First-principles data

Within r2SCAN+rVV10, the (100) surface plane of triclinic NaSiSe2 (P-1, #2) is found to have a surface energy of 0.3 J/m2.
The (100) surface plane of orthorhombic KBa2CuB12Se2 (C222_1, #20) was studied in r²SCAN (remark: may be polar), where its surface energy equals 0.8 J/m2.